When an O atom (neighbours Zn at 1.87 Å (which has 3 O), In at 2.09 Å (5 O), In at 2.10 Å (5 O)) in reduced-density amorphous InGaZnO4 (ρ = 4.75 g cm⁻³) (sample 4, generated by quenching, no defect introduced, smeared by 1 eV, energy axis anchored to the peak position measured for ZnO) is calculated with LAK with a full core hole on r2SCAN geometries (remark: such values missed their lab check; a learned potential made the glass), the E_onset (O K-edge, σ = 0.25 Mb) is 531.04 eV, the centre of gravity of the oxygen K-edge X-ray absorption spectrum over 528–548 eV is 538.31 eV, the 1st peak energy in O K-XANES (of 4 peaks) is 532.1 eV, the O K-edge photoabsorption peak location (no. 2 of 4) is 534.1 eV, the hν at O K-edge XAS peak 3 of 4 is 539.0 eV and the energy of the 4th of 4 peaks in the oxygen K-edge X-ray absorption spectrum is 541.2 eV.

We ran LAK with a full core hole on r2SCAN geometries on an O atom (neighbours Ga at 1.86 Å (which has 5 O), Ga at 1.88 Å (6 O), In at 2.07 Å (4 O); 3.52 Å from the defect) at an O vacancy (charge 0; the missing O was bonded to 1 In and 3 Ga; nearest metals In at 1.5 Å, Ga at 1.6 Å, Ga at 2.7 Å, Ga at 2.7 Å and Ga at 3.1 Å) in a-In-Ga-O (cation ratio In:Ga = 1:1) (spectral broadening 1 eV, measured ZnO peak used as the energy calibration standard) (remark: such values missed their lab check; a learned potential made the glass; includes a lasting rearrangement of the glass) and found that its E_onset (O K-edge, σ = 0.25 Mb) is 532.33 eV, its centre of gravity of the oxygen K-edge X-ray absorption spectrum over 528–548 eV is 539.23 eV, its 1st peak energy in O K-XANES (of 4 peaks) is 533.9 eV, its O K-edge photoabsorption peak location (no. 2 of 4) is 535.3 eV, its hν at O K-edge XAS peak 3 of 4 is 539.2 eV and its energy of the 4th of 4 peaks in the oxygen K-edge X-ray absorption spectrum is 541.9 eV.